First-principles data

DFT-PBE run on tetragonal Pt10Cd2AsP [I4/mmm, No. 139] finished: formation energy referenced to the P4/mmm phases of Pt5CdAs and Pt5CdP = 4.841 meV per atom